Computed values

DFT-r2SCAN predicts that HfTi2Cr2N5 (space group #160) (ε_biax = +0.8% in the (0001) plane) has a volume of 9.9 Å³/atom.
DFT-r2SCAN predicts that TaW4CrN6 (space group P-6m2) has a DOS within ~0.4 eV of EF of 0.456 states/eV per atom, a spin polarization ratio near the Fermi energy of 1.92 % and a largest atomic spin magnetic moment of 3.323 μ_B.